## the gas-phase dissociative ionization e⁻ + RhCp(N2) → RhCp + N2⁺ + 2 e⁻
PBE0-D3(BJ)//ωB97X-D3(BJ) results
remark: not checked against measurements; a ground state's spin is unsure
minimum energy thermochemically required for the reaction at 0 K: 16.65 eV

## IrCl⁺ formation from gas-phase IrOCl (e⁻ + IrOCl → IrCl⁺ + O + 2e⁻)
B2GP-PLYP-D3(BJ)//ωB97X-D3(BJ) results
remark: not checked against measurements
minimum energy thermochemically required for the reaction at 0 K: 14.69 eV

## MoF3Cl⁺ formation from gas-phase MoF3Cl2 (e⁻ + MoF3Cl2 → MoF3Cl⁺ + Cl + 2e⁻)
CCSD(T)//ωB97X-D3(BJ) results
remark: not checked against measurements; some of this molecule's thresholds have a large triples correction
minimum energy thermochemically required for the reaction at 0 K: 11.76 eV

## gas-phase DEA pathway of V(SH)2 with V(SH)⁻ as the ionic fragment and SH as the neutral fragment
CCSD(T)//ωB97X-D3(BJ) results
remark: not checked against measurements
minimum energy thermochemically required for the reaction at 0 K: 2.44 eV